DFT results

[LDA] TaNbP2 (Pc, No. 7): mixing energy relative to NbP and TaP in the I41md structure = 0.235 meV atom⁻¹